First-principles data

| formula | space group | functional | electronic density of states near the Fermi level (within about 0.2 eV) [states/eV per atom] | GH [GPa] | Young's modulus (Voigt–Reuss–Hill average) [GPa] | C11 [GPa] | C12 [GPa] | C13 [GPa] |
|---|---|---|---|---|---|---|---|---|
| Ca3ZnAl3Ge2 | P-62m | GGA-PBEsol | 0.347 | 43.25 | 105.0 | 108.3 | 41.09 | 33.69 |